Within r²SCAN, CoSi2 on InGaAs2(110) is found to have an interface energy of 1.49 J/m². V3Ge in contact with ZnO(000-1) was studied in r²SCAN, where its interface energy equals -1.14 J/m². Within r²SCAN, CoSi2 in contact with CdSe(0001) is found to have an interface energy of 1.48 J/m². Within r²SCAN, Ti3Cu4 in contact with AlP(110) is found to have an interface energy of 0.29 J/m².